First-principles data

| compound | system | method | remark | U_eff = E(q+1) + E(q−1) − 2E(q) at q = +1 [eV] |
|---|---|---|---|---|
| C interstitial at SiO₂/4H-SiC interfaces on the two polar faces | 2.1 Å into the amorphous SiO2 from interface 1, the Si face, (0001), of 4H-SiC against SiO2, bonded to 1 O at charge +2, bonded to 1 H + 1 O + 1 Si at charge -1 | HISS | one site in one model; its rebonding leaves an atom further out short of a bond; the defect moves or rebonds away from this site; its depth differs with its charge; the same calculation in HSE06 missed its lab check | -1.17 |